Simulation summary

formula & symmetry & case & method & remark & result \\
\hline
Si & - & germanium interstitial defect (Ge_i), ground-state configuration in each charge state & DD-r2SCAN & - & isotropic elastic dipole in charge state +2 with the Fermi level at the VBM (positive for lattice expansion) 9.9 eV \\
3C-SiC & F-43m & W on Si's site, in its lowest form at each charge & r²SCAN & not checked against measurements & isotropic elastic dipole in charge state +2 with the Fermi level at the VBM (positive for lattice expansion) 8.2 eV \\
B2 RuAl & Pm-3m & Be on Al's site & r²SCAN & not checked against measurements & principal value of the isotropic elastic dipole tensor, P (positive = expansive) -6.2 eV \\
Rh & - & substitutional tin impurity (Sn_Rh) & GGA-PBEsol & this method missed its lab check & principal value of the isotropic elastic dipole tensor, P (positive = expansive) 10.0 eV \\
Au & - & substitutional zinc impurity (Zn_Au) & RPBE & the same calculation in PBEsol missed its lab check & principal value of the isotropic elastic dipole tensor, P (positive = expansive) -2.3 eV \\
rock-salt ZrN & Fm-3m & Ge on Zr's site & r²SCAN & not checked against measurements & principal value of the isotropic elastic dipole tensor, P (positive = expansive) 2.4 eV \\
cubic C & Fd-3m & substitutional tungsten impurity (W_C), ground-state configuration in each charge state & HSE & - & elastic dipole P at charge 0, with Pij = P δij (positive for expansion of the host) 44.2 eV \\
zinc-blende GaP & F-43m & vacancy of P, in its lowest form at each charge & r²SCAN & not checked against measurements & isotropic elastic dipole in charge state +1 with the Fermi level at the VBM (positive for lattice expansion) -3.6 eV \\